First-principles data

Formula, Symmetry, Method, Reflectance at a wavelength of 450 nm [%], Reflectance at a wavelength of 550 nm [%], Reflectance at a wavelength of 633 nm [%], Reflectance at a wavelength of 650 nm [%]
AgIn₄, I4/m, r2SCAN, 88, 88, 88, 88
Sr2Ni2Ga3, C2/m, r2SCAN, 48, 49, 49, 48